DFT results

2H-molybdenum(IV) telluride, phosphorus interstitial (P_i) | DD-RSH-CAM | distance from the P atom to its nearest neighbour, Mo (charge +1): 2.29 Å | distance from the P atom to its nearest neighbour, Mo (charge 0): 2.30 Å